La7Mg [Fm-3m]; WC; density of states within about 0.4 eV of the Fermi level 1.331 states/eV per atom
Al3Pt4MgCa2 [P-4m2], Ag_Mg defect, 1 in 4; r2SCAN; density of states within about 0.4 eV of the Fermi level 0.389 states/eV per atom
SnScMg2 [P4/mmm], v_Sc^{0} defect, 32-atom cell; r2SCAN; density of states within about 0.4 eV of the Fermi level 0.348 states/eV per atom
GaAl3Li2Sc4 [Amm2]; HSE12s; density of states within about 0.4 eV of the Fermi level 0.583 states/eV per atom; energy of mixing from Sc2LiGa2 and Sc2LiAl2 in the P4/mbm structure 0.871 meV/atom
BaLaPd2Sb2 [P-3m1], neutral Ba-on-La antisite, 24-atom cell; r2SCAN+SOC (remark: doubtful); density of states within about 0.4 eV of the Fermi level 0.452 states/eV per atom
Cu4Pd5 [I4/mmm]; BLYP; density of states within about 0.4 eV of the Fermi level 0.889 states/eV per atom
L12 Pt3Mn [Pm-3m], Ir_Pt defect, 1 in 24; HSE06; density of states within about 0.4 eV of the Fermi level 0.512 states/eV per atom; spin polarisation near the Fermi level 7.65 %; largest spin moment on one atom 4.346 μB
InZr7 [Fm-3m], v_Zr^{0} defect (next to 12 Zr), 32-atom cell; r2SCAN; density of states within about 0.4 eV of the Fermi level 1.259 states/eV per atom
AlSr2BaO [Pmmm], v_O^{0} defect, 30-atom cell; HSE06; density of states within about 0.4 eV of the Fermi level 0.653 states/eV per atom
Al9Ag2Ca3 [C2/m], N_i^{0} defect, 28-atom cell; PBEsol+D3(BJ); density of states within about 0.4 eV of the Fermi level 0.277 states/eV per atom
Au7Pd2 [P-31m], In_Au defect (next to 6 Au and 6 Pd), 1 in 21; LDA (remark: doubtful); density of states within about 0.4 eV of the Fermi level 0.342 states/eV per atom
Al2GaCu9 [P4/mmm], Pb_Al defect, 1 in 8; r2SCAN+SOC; density of states within about 0.4 eV of the Fermi level 0.278 states/eV per atom
BaCa3Pd [Pm-3m], neutral Pd vacancy, 40-atom cell; r2SCAN; density of states within about 0.4 eV of the Fermi level 0.879 states/eV per atom
W3GeSi5 [Fmm2], Ge_Si^{0} defect (next to 5 Si and 5 W), 27-atom cell; HSE06; density of states within about 0.4 eV of the Fermi level 0.078 states/eV per atom
Zn3AuHf4 [Pmm2], Sc_Hf defect (next to 2 Au, 6 Hf and 5 Zn), 1 in 16; PBEsol; density of states within about 0.4 eV of the Fermi level 0.880 states/eV per atom
Sc3Fe2RuSi3 [Amm2]; PBEsol; density of states within about 0.4 eV of the Fermi level 0.587 states/eV per atom; spin polarisation near the Fermi level -8.28 %; largest spin moment on one atom 0.429 μB; energy of mixing from ScRuSi and ScFeSi in the P-62m structure 1.096 meV/atom
Ni6ZrSi4 [P-6m2], Ga_Si defect (6-fold site), 1 in 12; PBEsol; density of states within about 0.4 eV of the Fermi level 0.505 states/eV per atom
A15 Mo3Ge, Nb_Mo defect, 1 in 24; PBEsol; density of states within about 0.4 eV of the Fermi level 0.495 states/eV per atom
Pt13Rh3 [Amm2]; PBEsol; density of states within about 0.4 eV of the Fermi level 1.556 states/eV per atom
Ta5Sb4 [I4/m]; HSEsol; density of states within about 0.4 eV of the Fermi level 0.315 states/eV per atom
Heusler CuNi2Sb, v_Cu^{0} defect, 32-atom cell; vdW-DF3-opt1; density of states within about 0.4 eV of the Fermi level 0.555 states/eV per atom
NiAl [P-3m1]; r2SCAN (remark: doubtful: a missing or small moment may come from starting with too little spin, or none); density of states within about 0.4 eV of the Fermi level 1.049 states/eV per atom
La2SbTe3 [P4/nmm], P_Te defect (site 1 of 3), 4.17% P; r2SCAN; density of states within about 0.4 eV of the Fermi level 0.187 states/eV per atom
KTiF2Cl2 [P4/mmm]; r2SCAN; density of states within about 0.4 eV of the Fermi level 0.361 states/eV per atom; spin polarisation near the Fermi level 99.50 %; largest spin moment on one atom 0.769 μB
CaPtP [P213], neutral P vacancy, 24-atom cell; BLYP (remark: doubtful: the average over energy may be far from the value at the Fermi level itself, and can even change the other way); density of states within about 0.4 eV of the Fermi level 0.444 states/eV per atom
Mo5WN3 [P3m1], v_N^{0} defect (site 1 of 3), 36-atom cell; PBEsol; density of states within about 0.4 eV of the Fermi level 0.621 states/eV per atom
Co4BC [Fdd2]; WC; density of states within about 0.4 eV of the Fermi level 1.087 states/eV per atom
CaF2-type CoSi2, Mg_Si defect, 1 in 16; LDA; density of states within about 0.4 eV of the Fermi level 0.434 states/eV per atom
MoN [P63/mmc], Zn_Mo defect (site 1 of 2), 6.25% Zn; HSE06; density of states within about 0.4 eV of the Fermi level 0.272 states/eV per atom
Fe5Cr3V [Imm2]; optB86b-vdW (remark: doubtful); density of states within about 0.4 eV of the Fermi level 1.150 states/eV per atom; spin polarisation near the Fermi level 25.52 %; largest spin moment on one atom 2.181 μB
CoFeSi [P-62m], Ru_Co defect, 1 in 9; r2SCAN+rVV10; density of states within about 0.4 eV of the Fermi level 0.528 states/eV per atom; spin polarisation near the Fermi level -57.18 %; net spin moment of the cell 28.61 μB; largest spin moment on one atom 2.811 μB
VCl2I [Amm2], I_Cl^{0} defect (site 2 of 3), 32-atom cell; HSE06+D3(BJ); density of states within about 0.4 eV of the Fermi level 0.002 states/eV per atom; net spin moment of the cell 16 μB; largest spin moment on one atom 1.880 μB